Calculated properties

Within PET-MAD-S 1.6 (machine-learned potential), Ni3Sn [P63/mmc] (+1% uniaxial strain along [11-20]) is found to have a strain energy per atom of 0.697 meV/atom and a σ_uniaxial (tensile > 0) of 1.737 GPa.
Within TPSS, C1 Cr2 N1 [P-6m2] is found to have a calculated bandgap of 0.0 eV.
Within PET-MAD-S 1.6 (machine-learned potential), Bi1 Br6 Cs1 Sr1 [P-31c] is found to have a VRH shear modulus G of 2.97 GPa, an isotropic Young's modulus in the Voigt–Reuss–Hill (VRH) scheme of 8.08 GPa, an elastic stiffness coefficient c11 of 19.92 GPa, an elastic stiffness coefficient c12 of 13.82 GPa, an elastic stiffness coefficient c13 of 8.88 GPa and an elastic stiffness coefficient c33 of 7.33 GPa.
G-phase MnAl12 (+0.75% biaxial strain in the (001) plane) was studied in HSE, where its electronic density of states near the Fermi level (within about 0.4 eV) equals 0.203 states/eV per atom.
Al1 Mn2 Pt1 [P4/mmm] was studied in GGA-PBEsol (remark: not the ground state), where its magnetization M equals 1.2 μB per atom.
β-cristobalite SiO2 [I-42d] (+6.75% shear strain between [100] and [001]) was studied in DFT-LDA (remark: doubtful), where its reciprocal of the direction-averaged inverse hole effective mass equals 1.736 m_e.
Within HSE06+D3, C5H5FBrN [P21/m] is found to have a mean atomic volume of 13 Å³/atom.
Within r²SCAN, In1 Pt2 Sc3 [P4/mmm] is found to have an electronic density of states near the Fermi level (within about 0.2 eV) of 0.569 states/eV per atom.
Within r²SCAN, Co1 Ge1 V1 [Pnma] (-2.4% biaxial strain in the (001) plane) is found to have a unit-cell edge length a of 5.879 Å, a unit-cell parameter b of 3.544 Å, a cell length c of 7.052 Å, a crystal density of 8.250 g/cc, a mean nearest-neighbor separation of 2.352 Å and a shortest Co–neighbor distance in the first coordination shell of 2.281 Å.
As3 Mo2 [C2/m] (+1.6% biaxial strain in the (001) plane) was studied in HSE, where its electronic density of states near the Fermi level (within about 0.2 eV) equals 0.288 states/eV per atom.
Within DFT-LDA, Co1 Nb5 Ta4 [P4/mmm] is found to have an electronic density of states near the Fermi level (within about 0.2 eV) of 1.235 states/eV per atom.
Ba5ZnCd5 [Amm2] was studied in HSE, where its electronic density of states near the Fermi level (within about 0.4 eV) equals 0.792 states/eV per atom.
O6 Pb1 Ta2 [P4/mmm] was studied in optB88-vdW (remark: doubtful), where its reciprocal of the direction-averaged inverse hole effective mass equals 1.310 m_e.
Se1 Te1 [F-43m] was studied in r²SCAN, where its electronic density of states near the Fermi level (within about 0.2 eV) equals 0.948 states/eV per atom, its average electron speed at the Fermi level equals 4.813 10⁵ m/s and its relative total energy (P1 phase taken as zero) equals 575.2 meV/atom.
Within MVS, Pb3TaTi2O9 [P-3m1] is found to have an electronic density of states near the Fermi level (within about 0.4 eV) of 0.241 states/eV per atom.
Within PET-OMat-S (machine-learned potential), Co7 Ir2 Ru3 [P3m1] is found to have a mean atomic volume of 12 Å³/atom.